formula	space group	system	functional	remark	result
MgPt2Si2	C2/m, #12	-	r2SCAN meta-GGA	-	volume 16.5 Å³ per atom
ScPdCu4	F-43m, #216	-	HSE06 hybrid DFT	-	computed band gap 0.00 eV
Mn2OsSi	Pmmm, #47	(100) in-plane biaxial strain of +1.2%	DFT-LDA	doubtful	density of states within about 0.2 eV of the Fermi level 0.712 states/eV per atom; mean Fermi velocity 2.293 10⁵ m/s; spin polarisation near the Fermi level 66.87 %; largest spin moment on one atom 2.443 μB
RaSnCl3F3	P1	-	rev-vdW-DF2	doubtful: it includes the strain energy of another functional's geometry	formation energy -2.42 eV per atom
MgAl	Pmmm, #47	-	DFT (PBEsol)	-	density of states within about 0.4 eV of the Fermi level 0.413 states/eV per atom; Drude plasma energy (mean over directions) 9.446 eV; Drude plasma energy (in the basal plane) 9.718 eV; Drude plasma energy (along c) 8.878 eV; resistivity times mean free path, ρλ (mean over directions) 7.260 10⁻¹⁶ Ω m²; resistivity times mean free path, ρλ (in the basal plane) 6.960 10⁻¹⁶ Ω m²
Ba5P4	Cmce, #64	-	DFT (PBEsol)	doubtful	static dielectric constant 27.9
Co2FeAl	Fm-3m	-	r2SCAN meta-GGA	without LO-TO splitting	highest zone-center phonon frequency 362 cm⁻¹
BaPb2MgO	P4/mmm, #123	-	MACE-MPA-0 (machine-learned potential)	without LO-TO splitting	highest zone-center phonon frequency 255 cm⁻¹
SrMg5As4	P-3m1	on the lattice of SrMg5P4	r²SCAN+rVV10	-	computed band gap 1.36 eV
InGaAlN3	P3m1, #156	-	PET-OMAD-S (machine-learned potential)	-	elastic constant C44 63.44 GPa; Poisson's ratio (Hill average) 0.294; Vickers hardness (empirical estimate) 11.79 GPa; longitudinal speed of sound in a polycrystal 6.873 km/s; transverse speed of sound in a polycrystal 3.715 km/s; elastic Debye temperature 533.3 K
SrGeO2	Pmmn	-	HSE06 hybrid DFT	-	computed band gap 2.90 eV
Cs2PbCl2At2	I4/mmm, #139	+2% axial strain along [110] at fixed cross-section	DFT (PBEsol)	-	energy relative to the unstrained cell 1.569 meV/atom; uniaxial stress, positive in tension 0.561 GPa